H(ads) on the Rh (100) facet (H coverage 15.5 atoms/nm² (9 per cell), most weakly bound adatom at its most stable site, the rest staying adsorbed) was studied in rev-vdW-DF2, where its lowest of the three H normal-mode frequencies in a rigid host equals 533 cm-1, its H vib. freq. (fixed host, 2nd highest of 3 modes) equals 1084 cm-1 and its largest of the three hydrogen vibration frequencies in the rigid-lattice approximation equals 1330 cm-1.
Within GGA-PBEsol, polar orthorhombic (Pca21) Hf₀.₅Zr₀.₅O₂ with Be on 3.12% of the cation sites and compensating vacancies on 1.56% of the O sites ((111) film, -2% biaxial strain, Zr₁₆Hf₁₅BeO₆₃ SQS cell, homogeneous polarization switching via the tetragonal phase) (remark: the same calculation in r2SCAN+rVV10 missed its lab check; the tetragonal structure is distorted; real films switch at far lower fields) is found to have an ideal coercive field from the steepest point of the switching energy profile, forward of 15.0 MV/cm and an intrinsic coercive field for backward switching, from the steepest slope of the energy path of 7.2 MV/cm.
Within collision-limit rate theory on ωB97M-V//ωB97X-D3(BJ), gas-phase abstraction from Si(OCH₃)₄ by atomic bromine to form Si(OCH₂)(OCH₃)₃ and HBr (remark: no saddle was found, and the real rate may be far lower) is found to have an upper bound on log10(k∞/cm³ molecule⁻¹ s⁻¹) at 100 °C of -13.9, an upper bound on log10(k∞/cm³ molecule⁻¹ s⁻¹) at 200 °C of -12.4, an upper bound on log10(k∞/cm³ molecule⁻¹ s⁻¹) at 300 °C of -11.4 and an upper bound on log10(k∞/cm³ molecule⁻¹ s⁻¹) at 400 °C of -10.7.
Pd_4 on unpassivated Si(100) p(2×2) (buckled-dimer reconstruction) (most stable structure located, not reacted with the substrate) was studied in r2SCAN+rVV10 (remark: this method missed its lab check; rests on an intact structure that is metastable against reacting with the surface; this method wrongly makes the bulk metal magnetic; the flat form isn't level), where its E_f/atom, referenced to the bulk metal equals -0.14 eV.
the aqueous cleavage of the Si-N bond of Si(CH3)2(NH2)-NHSiH3 (a cluster model of SiCN) by HF with HCl (3 further explicit waters, etchant at 1 mol/L, its parts already together, associative path) was studied in ωB97M-V/SMD//B3LYP-D4 (remark: this method missed its lab check), where its ΔGRC relative to isolated reactants (T = 25 °C) equals -46.5 kJ/mol, its ΔG(separated reactants → TS1) for Si-F formation with 3 H transfers at 25 °C equals -12.6 kJ/mol, its ΔG of the first intermediate (adduct) vs. separated reactants at 25 °C equals -39.6 kJ/mol, its ΔG of the second intermediate vs. separated reactants (adduct, 25 °C) equals -79.6 kJ/mol and its product-complex free energy at 25 °C, referenced to the free reactants equals -103.6 kJ/mol.
CCF₃ on the (111) surface of iridium precovered with 5.8 oxygen atoms per nm² (lateral cell area: 1.03 nm²) was studied in r2SCAN+rVV10//rev-vdW-DF2 (remark: the same calculation in rev-vdW-DF2 missed its lab check on clean surfaces), where its reaction energy to form it from the gases CH₄, HF and H₂ equals 3.28 eV and its ΔE_ads relative to the clean surface (positive = weaker adsorption) equals 0.49 eV.
the aqueous cleavage of the Si-Ge bond of Si(GeH3)(OH)2-GeH3 (a cluster model of SiGe) by water (no further explicit waters, etchant at 1 mol/L, direct path with no adduct) was studied in ωB97M-V/SMD//B3LYP-D4 (remark: this method missed its lab check; the change with temperature is unreliable; ωB97M-V's barriers for Ge and SiGe are far above those from measured etch rates), where its Gibbs free energy of activation ΔG‡ at 80 °C for the greatest climb from the reactants or any previously reached minimum equals 128.3 kJ/mol, its decadic logarithm of the Eyring–Polanyi rate per bond in s⁻¹ at 80 °C in neat water equals -6.1, its Gibbs free energy of activation ΔG‡ at 160 °C for the greatest climb from the reactants or any previously reached minimum equals 135.8 kJ/mol and its decadic logarithm of the Eyring–Polanyi rate per bond in s⁻¹ at 160 °C in neat water equals -3.4.
An N atom (bonded to 4 Ga at 1.91 to 1.97 Å; 2.6 Å from the defect's centre; 1.6 Å into the GaN from the interface at the Ga face (0001) of GaN) at an N vacancy with added F (charge 0; 2.2 Å into the GaN from the interface at the Ga face (0001) of GaN) in a stack of epitaxial Al₀.₂₅Ga₀.₇₅N constrained to the in-plane lattice of its GaN(0001) substrate was studied in HSE06 (remark: one small model of the interface; the alloy is an ordered stand-in), where its q_IAO(N) in the ground state equals -0.86 e.
Within RPBE//rev-vdW-DF2, the elementary step SiICH₂CHCH₂* → CH₂CHCH₂* + SiI* on CoSi₂(110) with mixed Co/Si termination (remark: not checked against measurements; the surface itself rearranges) is found to have an energy change of the surface reaction, each species adsorbed on its own of -0.15 eV.
The reaction NH3(g) + H* → NH2* + H2(g) (exchange with a surface group; the molecule's H atom bonds to the surface group's H atom, and the rest of the molecule stays on the surface) at a surface In atom on H-covered InN(0001) (H on three top atoms in four, 1.30 nm² cell) was studied in rev-vdW-DF2//r2SCAN+rVV10 (remark: not checked against measurements; a higher saddle may lie on the way; the barrier may be largely the molecule's release from another site; the saddle covers only a later part of the step; the saddle covers only part of the step; the saddle may be that of another motion), where its Ea,rev (from adsorbed products) equals 0.35 eV.
The reaction HF(g) → F(surface) + 1/2 H2(g) on hexagonal 4H-SiC(112̄0), initially bare, with F adsorbed at 7.5 per nm² (A = 1.07 nm² per surface cell) was studied in r2SCAN+rVV10 (remark: this method missed its lab check on metals), where its integral reaction energy at this coverage, averaged from zero coverage equals -1.93 eV.
Within HISS, a vacant O site with NH introduced, near the interface of amorphous Al₂O₃ on amorphous SiO₂ (1.2 Å from interface 1 on the amorphous Al₂O₃ side) (remark: one site in one model; a nearby site is lower; a lower state of another sort isn't counted; includes a wider rearrangement of the stack; a lower structure may be missing; the passivant doesn't stay bonded at the defect; not checked against measurements) is found to have an EB vs. free NH radical, positive if bound, constant charge +2 of 2.07 eV and an Eb(NH) (free-radical reference, EF at mid-gap of a-Al₂O₃, positive if bound) of 4.85 eV.
Within r2SCAN+rVV10//rev-vdW-DF2, CH₃N(CH₃)CHCH adsorbed on the (100) facet of NiAl with Al as the terminating layer (remark: the same calculation in rev-vdW-DF2 missed its lab check) is found to have a reaction energy to form it from the gases CH₄, NH₃ and H₂ of 2.63 eV.
Within PBEsol on HSE06 geometries, Cl on O's site next to Mg on Ga's site in beta-Ga2O3 (space group C2/m) (charge +1, spin 1/2, on the O site with 3 Ga at a mean 1.91 Å and the Ga site with 6 O at a mean 2.00 Å, about C1 symmetry, nucleus: O with 3 Ga at 1.85 to 1.93 Å, 2.74 Å from the atom with the most spin) is found to have an a_iso(¹⁷O) of -3.43 MHz, a uniaxial hyperfine constant b of the oxygen-17 nucleus (A∥ = a + 2b) of -9.99 MHz, an electric quadrupole interaction constant eQV_zz/h of O-17 of 5.91 MHz and a spin density integrated over the atom's Voronoi cell of 0.061 electrons.
One impact of a neutral 25 eV Cl atom on pristine amorphous InGaZnO₄ surface (incidence along the surface normal, lateral distance 0.86 Å to the O atom 2.0 Å below the top and 1.02 Å to the Zn atom 2.0 Å below the top, slab temperature 0 K) was studied in r²SCAN (remark: not checked against measurements; one trajectory, not a mean; a learned potential made the glass), where its lasting energy change of the relaxed slab holding the Cl and whatever left it, at rest, relative to the untouched slab and the free projectile equals 2.72 eV.
Within PBEsol on HSE06 geometries, an Al-on-Si substitution next to a N-on-O substitution in hafnon (hafnium orthosilicate) (charge +3, spin 1/2, about C1 symmetry, nucleus: Al with 4 O at 1.70 to 1.81 Å, part of the defect, 2.91 Å from the atom with the most spin) (remark: the isotropic part lacks core polarization) is found to have a ²⁷Al Fermi contact coupling A_iso of -0.43 MHz and a ²⁷Al anisotropic hyperfine constant b (A∥ = a + 2b) of 0.68 MHz.